First-principles data

Calculations on aqueous [TaO(C6H4O2)(OH)2(H2O)]⁻ + C6H6O2 ⇌ [Ta(C6H4O2)2(OH)2]⁻ + 2 H2O (ligand, in any protonation state: catecholate) with PBE0-D3(BJ)/SMD//B3LYP-D4 with 12 explicit outer waters (remark: not checked against measurements, and ωB97M-V/SMD's mean absolute error on binding constants is 2.5 log units) yield a log_10 K (25 °C) of 8.0. With r2SCAN-D4/SMD//B3LYP-D4 with 12 explicit outer waters, we obtain for [SiO(OH)3]⁻ + C6H6O = [SiO(C6H5O)(OH)2]⁻ + H2O (aqueous) (ligand, in any protonation state: phenolate) (remark: not checked against measurements, and ωB97M-V/SMD's mean absolute error on binding constants is 2.5 log units) a log_10 K (25 °C) of -1.7. Calculations on the reaction [Zr(OH)4(H2O)2] + C6H5NO2 ⇌ [Zr(C6H4NO2)(OH)3(H2O)] + 2 H2O in aqueous solution (ligand, in any protonation state: picolinate) with DLPNO-CCSD(T)/CBS//B3LYP-D4 plus ωB97M-V/SMD solvation with no outer waters (remark: not checked against measurements, and ωB97M-V/SMD's mean absolute error on binding constants is 9.3 log units) yield a log_10 K (25 °C) of 10.6. Calculations on the aqueous equilibrium [Zr(OH)4(H2O)2] + C3H7NO2 ⇌ [Zr(C3H7NO2)(OH)4(H2O)] + H2O (ligand, in any protonation state: β-alaninate) with DLPNO-CCSD(T)/CBS//B3LYP-D4 plus ωB97M-V/SMD solvation with no outer waters (remark: not checked against measurements, and ωB97M-V/SMD's mean absolute error on binding constants is 9.3 log units) yield a log_10 K (25 °C) of 3.5. Calculations on the aqueous equilibrium [MoO(OH)3(H2O)] + C5H8O2 ⇌ [MoO(C5H7O2)(OH)2(H2O)] + H2O (ligand, in any protonation state: acetylacetonate) with PBE0-D3(BJ)/SMD//B3LYP-D4 with 12 explicit outer waters (remark: not checked against measurements, and ωB97M-V/SMD's mean absolute error on binding constants is 2.5 log units) yield a log_10 K (25 °C) of 4.8. With r2SCAN-D4/SMD//B3LYP-D4 with 12 explicit outer waters, we obtain for the reaction [WO2(OH)2(H2O)2] + C7H6O3 ⇌ [WO(C7H4O3)(OH)2(H2O)] + 2 H2O in aqueous solution (ligand, in any protonation state: salicylate) (remark: not checked against measurements, and ωB97M-V/SMD's mean absolute error on binding constants is 2.5 log units) a log_10 K (25 °C) of 2.3. Calculations on the reaction [RuO(OH)4] + C2H2O4 ⇌ [RuO2(C2O4)(H2O)] + 2 H2O in aqueous solution (ligand, in any protonation state: oxalate) with r2SCAN-D4/SMD//B3LYP-D4 with no outer waters (remark: not checked against measurements, and ωB97M-V/SMD's mean absolute error on binding constants is 9.3 log units) yield a log_10 K (25 °C) of -1.6. With LC-ωPBE-D3(BJ)/SMD//B3LYP-D4 with no outer waters, we obtain for the reaction [Zr(OH)4(H2O)2] + C6H15NO3 ⇌ [Zr(C6H12NO3)(OH)(H2O)] + 4 H2O in aqueous solution (ligand, in any protonation state: triethanolamine) (remark: not checked against measurements, and ωB97M-V/SMD's mean absolute error on binding constants is 9.3 log units) a log_10 K (25 °C) of 9.5. With r2SCAN-D4/SMD//B3LYP-D4 with 12 explicit outer waters, we obtain for the aqueous equilibrium [Hf(OH)2(H2O)6]²⁺ + C7H6O3 ⇌ [Hf(C7H4O3)(H2O)6]²⁺ + 2 H2O (ligand, in any protonation state: salicylate) (remark: not checked against measurements, and ωB97M-V/SMD's mean absolute error on binding constants is 2.5 log units) a log_10 K (25 °C) of 8.6. Calculations on the aqueous equilibrium [Sb(OH)3] + C10H16N2O8 ⇌ [Sb(C10H13N2O8)] + 3 H2O (ligand, in any protonation state: ethylenediaminetetraacetate) with ωB97M-V/SMD//B3LYP-D4 with no outer waters (remark: not checked against measurements, and ωB97M-V/SMD's mean absolute error on binding constants is 9.3 log units) yield a log_10 K (25 °C) of 12.9 and a Δ_rG° at 25 °C of -73.6 kJ/mol. With r2SCAN-D4/SMD//B3LYP-D4 with no outer waters, we obtain for the reaction [WO(OH)3(H2O)2] + C4H6O6 ⇌ [WO(C4H4O6)(OH)(H2O)] + 3 H2O in aqueous solution (ligand, in any protonation state: L-tartrate) (remark: not checked against measurements, and ωB97M-V/SMD's mean absolute error on binding constants is 9.3 log units) a log_10 K (25 °C) of 5.4. With ωB97M-V/SMD//B3LYP-D4 with 12 explicit outer waters, we obtain for the solution equilibrium [WO2(C3H2O4)(OH)2]^2- + C3H4O4 <=> [WO2(C3H2O4)2]^2- + 2 H2O with water as the solvent (ligand, in any protonation state: malonate) (remark: not checked against measurements, and ωB97M-V/SMD's mean absolute error on binding constants is 2.5 log units) a log_10 K (25 °C) of 2.1 and a Δ_rG° at 25 °C of -12.1 kJ/mol. With ωB97M-V/SMD//B3LYP-D4 with no outer waters, we obtain for the aqueous-phase ligand exchange between [ReO3(OH)(H2O)] and C6H8O7 yielding [ReO2(C6H6O7)(OH)(H2O)] + H2O (ligand, in any protonation state: citrate) (remark: not checked against measurements, and ωB97M-V/SMD's mean absolute error on binding constants is 9.3 log units) a log_10 K (25 °C) of -1.9 and a Δ_rG° at 25 °C of 11.1 kJ/mol. Calculations on the aqueous-phase ligand exchange between [Pt(OH)4(H2O)2] and C2H4O2 yielding [Pt(C2H3O2)(OH)3(H2O)2] + H2O (ligand, in any protonation state: acetate) with r2SCAN-D4/SMD//B3LYP-D4 with 12 explicit outer waters (remark: not checked against measurements, and ωB97M-V/SMD's mean absolute error on binding constants is 2.5 log units) yield a log_10 K (25 °C) of 5.3. Calculations on the aqueous-phase reaction [Hf(OH)2(H2O)6]²⁺ + C6H6O2 → [Hf(C6H4O2)(H2O)6]²⁺ + 2 H2O (ligand, in any protonation state: catecholate) with ωB97M-V/SMD//B3LYP-D4 with no outer waters (remark: not checked against measurements, and ωB97M-V/SMD's mean absolute error on binding constants is 9.3 log units) yield a log_10 K (25 °C) of 4.8 and a Δ_rG° at 25 °C of -27.6 kJ/mol. Calculations on the reaction [Hf(OH)4(H2O)2] + C5H9NO4 ⇌ [Hf(C5H7NO4)(OH)2(H2O)2] + 2 H2O in aqueous solution (ligand, in any protonation state: L-glutamate) with ωB97M-V/SMD//B3LYP-D4 with 12 explicit outer waters (remark: not checked against measurements, and ωB97M-V/SMD's mean absolute error on binding constants is 2.5 log units) yield a log_10 K (25 °C) of 7.3 and a Δ_rG° at 25 °C of -41.5 kJ/mol. Calculations on the aqueous conversion of [VO2(C2H4O2)(H2O)3]⁺ and C2H4O2 into [VO2(C2H4O2)2(H2O)2]⁺ and H2O (ligand, in any protonation state: acetate) with PBE0-D3(BJ)/SMD//B3LYP-D4 with 12 explicit outer waters (remark: not checked against measurements, and ωB97M-V/SMD's mean absolute error on binding constants is 2.5 log units) yield a log_10 K (25 °C) of -3.2. With ωB97M-V/SMD//B3LYP-D4 with no outer waters, we obtain for the aqueous-phase reaction [Hf(OH)2(H2O)6]²⁺ + C4H6O5 → [Hf(C4H4O5)(H2O)5]²⁺ + 3 H2O (ligand, in any protonation state: L-malate) (remark: not checked against measurements, and ωB97M-V/SMD's mean absolute error on binding constants is 9.3 log units) a log_10 K (25 °C) of 8.0 and a Δ_rG° at 25 °C of -45.8 kJ/mol. Calculations on the aqueous equilibrium [WO(OH)3(H2O)2] + C6H8O7 ⇌ [WO(C6H6O7)(OH)(H2O)] + 3 H2O (ligand, in any protonation state: citrate) with ωB97M-V/SMD//B3LYP-D4 with 12 explicit outer waters (remark: not checked against measurements, and ωB97M-V/SMD's mean absolute error on binding constants is 2.5 log units) yield a log_10 K (25 °C) of 2.4 and a Δ_rG° at 25 °C of -13.8 kJ/mol. Calculations on the reaction [Hf(OH)4(H2O)2] + C6H6O3 ⇌ [Hf(C6H5O3)(OH)3(H2O)] + 2 H2O in aqueous solution (ligand, in any protonation state: maltolate) with DLPNO-CCSD(T)/CBS//B3LYP-D4 plus ωB97M-V/SMD solvation with no outer waters (remark: not checked against measurements, and ωB97M-V/SMD's mean absolute error on binding constants is 9.3 log units) yield a log_10 K (25 °C) of 9.1. With PBE0-D3(BJ)/SMD//B3LYP-D4 with no outer waters, we obtain for the aqueous-phase ligand exchange between [CrO2(OH)2] and H3PO4 yielding [CrO3(H3PO4)] + H2O (ligand, in any protonation state: phosphate) (remark: not checked against measurements, and ωB97M-V/SMD's mean absolute error on binding constants is 9.3 log units) a log_10 K (25 °C) of -1.4. With PBE0-D3(BJ)/SMD//B3LYP-D4 with 12 explicit outer waters, we obtain for the aqueous-phase reaction [TiO(H2O)5]²⁺ + C7H6O3 → [Ti(C7H5O3)(OH)(H2O)3]²⁺ + 2 H2O (ligand, in any protonation state: salicylate) (remark: not checked against measurements, and ωB97M-V/SMD's mean absolute error on binding constants is 2.5 log units) a log_10 K (25 °C) of 5.0. Calculations on the substitution of C2H5NO2 for H2O in aqueous [TiO(C2H5NO2)(H2O)4]²⁺ to form [TiO(C2H5NO2)2(H2O)3]²⁺ (ligand, in any protonation state: glycinate) with r2SCAN-D4/SMD//B3LYP-D4 with 12 explicit outer waters (remark: not checked against measurements, and ωB97M-V/SMD's mean absolute error on binding constants is 2.5 log units) yield a log_10 K (25 °C) of -1.3. Calculations on the solution equilibrium [TiO(OH)4]^2- + C3H6O3 <=> [TiO(C3H4O3)(OH)2]^2- + 2 H2O with water as the solvent (ligand, in any protonation state: L-lactate) with ωB97M-V/SMD//B3LYP-D4 with 12 explicit outer waters (remark: not checked against measurements, and ωB97M-V/SMD's mean absolute error on binding constants is 2.5 log units) yield a log_10 K (25 °C) of 11.1 and a Δ_rG° at 25 °C of -63.2 kJ/mol. With ωB97M-V/SMD//B3LYP-D4 with 12 explicit outer waters, we obtain for the aqueous equilibrium [Hf(OH)6]²⁻ + C2H4O3 ⇌ [Hf(C2H2O3)(OH)4]²⁻ + 2 H2O (ligand, in any protonation state: glycolate) (remark: not checked against measurements, and ωB97M-V/SMD's mean absolute error on binding constants is 2.5 log units; a structure keeps a stray imaginary mode) a log_10 K (25 °C) of 11.1 and a Δ_rG° at 25 °C of -63.1 kJ/mol. With PBE0-D3(BJ)/SMD//B3LYP-D4 with no outer waters, we obtain for the aqueous equilibrium [WO2(C2H4NO2)(OH)2]⁻ + C2H5NO2 ⇌ [WO3(C2H4NO2)(C2H5NO2)]⁻ + H2O (ligand, in any protonation state: glycinate) (remark: not checked against measurements, and ωB97M-V/SMD's mean absolute error on binding constants is 9.3 log units) a log_10 K (25 °C) of -0.5. With LC-ωPBE-D3(BJ)/SMD//B3LYP-D4 with no outer waters, we obtain for the formation of [AsO(C2H3O2)2(OH)2]⁻ from [AsO2(C2H3O2)(OH)]⁻ and C2H4O2 in water (ligand, in any protonation state: acetate) (remark: not checked against measurements, and ωB97M-V/SMD's mean absolute error on binding constants is 9.3 log units) a log_10 K (25 °C) of -4.1. Calculations on the reaction [Zr(OH)4(H2O)2] + C6H13NO4 ⇌ [Zr(C6H10NO4)(OH)(H2O)2] + 3 H2O in aqueous solution (ligand, in any protonation state: bicinate) with PBE0-D3(BJ)/SMD//B3LYP-D4 with 12 explicit outer waters (remark: not checked against measurements, and ωB97M-V/SMD's mean absolute error on binding constants is 2.5 log units) yield a log_10 K (25 °C) of 9.3. With DLPNO-CCSD(T)/CBS//B3LYP-D4 plus ωB97M-V/SMD solvation with no outer waters, we obtain for the solution equilibrium [Sn(OH)6]^2- + C6H6O2 <=> [Sn(C6H4O2)(OH)4]^2- + 2 H2O with water as the solvent (ligand, in any protonation state: catecholate) (remark: not checked against measurements, and ωB97M-V/SMD's mean absolute error on binding constants is 9.3 log units) a log_10 K (25 °C) of 12.3. With PBE0-D3(BJ)/SMD//B3LYP-D4 with no outer waters, we obtain for 1:1 complex formation in water (MoO(OH)3(H2O) + H4SiO4 ⇄ MoO(H3SiO4)(OH)2(H2O)2) (ligand, in any protonation state: silicate) (remark: not checked against measurements, and ωB97M-V/SMD's mean absolute error on binding constants is 9.3 log units) a log_10 K (25 °C) of -0.3. With ωB97M-V/C-PCM//B3LYP-D4 with no outer waters, we obtain for aqueous [WO2(C6H4O2)(OH)(H2O)]⁻ + C6H6O2 ⇌ [WO(C6H4O2)2(OH)]⁻ + 2 H2O (ligand, in any protonation state: catecholate) (remark: not checked against measurements, and ωB97M-V/SMD's mean absolute error on binding constants is 9.3 log units) a log_10 K (25 °C) of 2.6. Calculations on the aqueous equilibrium [WO(OH)3(H2O)2] + C6H6O2 ⇌ [WO(C6H4O2)(OH)(H2O)2] + 2 H2O (ligand, in any protonation state: catecholate) with PBE0-D3(BJ)/SMD//B3LYP-D4 with 12 explicit outer waters (remark: not checked against measurements, and ωB97M-V/SMD's mean absolute error on binding constants is 2.5 log units) yield a log_10 K (25 °C) of 7.4.